Calculated properties

Ru (ruthenium) (space group P6$_3$/mmc), atomic O_ads on the (0001) face, unreconstructed, with the B step (close-packed, with a triangular microfacet), on the vicinal (01-19) surface with terraces 10.5 Å wide on average, between A and B steps in turn, one O per 8.1 Å of step, with O at the step, in an hcp hollow, bonded to 2 Ru of the terrace and 1 Ru of the step's edge / PBEsol (remark: not checked against measurements; on a coarse k-mesh; may be a saddle) / relative energy (lowest-energy step site set to zero): 0.43 eV
Cu (copper) (space group Fm-3m), atomic H_ads on the (111) face, unreconstructed, with the B step (close-packed, with a triangular microfacet), on the vicinal (332) surface with terraces 11.7 Å wide, one H per 7.6 Å of step, with H at the step, bonded to 2 Cu of the step's foot, 1 Cu of the terrace and 1 Cu of the step's edge / PBEsol (remark: not checked against measurements; on a coarse k-mesh; may be a saddle) / relative energy (lowest-energy step site set to zero): 0.19 eV
Pt (platinum) (space group Fm-3m), atomic S_ads on the (111) face, S at the A-type step, bound to 1 step-edge Pt, unreconstructed vicinal (557) surface, terrace width 13.6 Å, one S per 8.3 Å of step length / PBEsol (remark: not checked against measurements; on a coarse k-mesh; may be a saddle) / relative energy (lowest-energy step site set to zero): 2.01 eV
Rh (rhodium) (space group Fm-3m), atomic O_ads on the (111) face, unreconstructed (557) slab with close-packed, square-faceted steps and 13.1 Å terraces, 1 O per 8.0 Å of step length, occupying a 3-fold hcp hollow just below the step with 2 terrace and 1 step-foot Rh neighbors / PBEsol (remark: not checked against measurements; on a coarse k-mesh; may be a saddle) / relative energy (lowest-energy step site set to zero): 0.50 eV
Ni (nickel) (space group Fm-3m), atomic S_ads on the (111) face, hcp-hollow adsorption of S at a close-packed step (type B, triangular microfacet), binding to 1 Ni in the edge row and 2 in the terrace, S–S spacing 7.3 Å along the step, unreconstructed vicinal (332) with 11.3 Å terraces / PBEsol (remark: not checked against measurements; on a coarse k-mesh; may be a saddle) / relative energy (lowest-energy step site set to zero): 0.49 eV
Mo (molybdenum) (space group Im-3m), atomic N_ads on the (110) face, unreconstructed vicinal (5 4 -1) surface, steps along [1-11], terrace width 11.5 Å, one N per 8.1 Å of step length, N at a step site, bound to 2 step-edge and 1 step-foot Mo atoms / PBEsol (remark: not checked against measurements; on a coarse k-mesh; may be a saddle) / relative energy (lowest-energy step site set to zero): 0.24 eV
Ag (space group Fm-3m), adsorbed atomic S on the (111) surface, unreconstructed, with the A step (close-packed, with a square microfacet), on the vicinal (557) surface with terraces 14.1 Å wide, one S per 8.6 Å of step, with S at the step, in an fcc hollow, bonded to 1 Ag of the step's edge and 2 Ag of the terrace / PBEsol (remark: not checked against measurements; on a coarse k-mesh; may be a saddle) / relative energy (lowest-energy step site set to zero): 0.34 eV